Calculated properties

Cs2Cu(CO3)2 (Fdd2) / DFT-r2SCAN / net spin moment 0.00 Bohr magnetons per atom
ThUO4 (R-3m) / r²SCAN+U / net spin moment 0.33 Bohr magnetons per atom
PaNF (R-3m) / DFT-r2SCAN / net spin moment 0.00 Bohr magnetons per atom
InTi5Se2S6 (C2/m, No. 12) / DFT-r2SCAN / net spin moment 0.00 Bohr magnetons per atom
Nb6VW5 (Immm, No. 71) / DFT-r2SCAN / net spin moment 0.00 Bohr magnetons per atom
V5Ni4Pt (P4/mmm, No. 123) / DFT-r2SCAN / net spin moment 0.00 Bohr magnetons per atom
Cd6RhO8 (Fm-3m, No. 225) / DFT-r2SCAN / net spin moment 0.07 Bohr magnetons per atom
WNi6Pt2 (P-1, No. 2) / DFT-r2SCAN / net spin moment 0.24 Bohr magnetons per atom
Tl3MnO6 (R-3, No. 148) / DFT-r2SCAN / net spin moment 0.08 Bohr magnetons per atom
Ti6RhZn5 (Immm) / DFT-r2SCAN / net spin moment 0.00 Bohr magnetons per atom
V5Pd (Cmmm) / DFT-r2SCAN / net spin moment 0.00 Bohr magnetons per atom
RbFeVSe3 (P21/m, No. 11) / DFT-r2SCAN / net spin moment 0.33 Bohr magnetons per atom
CsPuO2(CO3) (P63/mmc, No. 194) / r²SCAN+U / net spin moment 0.00 Bohr magnetons per atom
Cs4UCl7 (C2/m) / r²SCAN+U / net spin moment 0.25 Bohr magnetons per atom
Sc3Al4 (Immm, No. 71) / DFT-r2SCAN / net spin moment 0.14 Bohr magnetons per atom
Tl3Ca2UTe6 (C2/m, No. 12) / r²SCAN+rVV10 / net spin moment 0.00 Bohr magnetons per atom
AmRe3O12 (P63/m, No. 176) / DFT-r2SCAN / net spin moment 0.00 Bohr magnetons per atom
ZrTi3V8 (Cm) / DFT-r2SCAN / net spin moment 0.00 Bohr magnetons per atom
CaCo2 (Fd-3m) / DFT-r2SCAN / net spin moment 0.94 Bohr magnetons per atom
Rb3AgHg2F9 (P-3m1, No. 164) / DFT-r2SCAN / net spin moment 0.00 Bohr magnetons per atom
RbSrRuO3 (C2/m, No. 12) / DFT-r2SCAN / net spin moment 0.00 Bohr magnetons per atom
SrEu(CN2)I2 (Cm, No. 8) / DFT-r2SCAN / net spin moment 1.00 Bohr magnetons per atom
Sr14Al8As3 (R-3, No. 148) / DFT-r2SCAN / net spin moment 0.10 Bohr magnetons per atom
C18H15Cl3CoN2 (P-1, No. 2) / r²SCAN+rVV10 / net spin moment 0.00 Bohr magnetons per atom